Ba2Zn2Pb in C2/c, monoclinic was studied in DFT (PBEsol), where its formation enthalpy equals -0.31 eV/atom.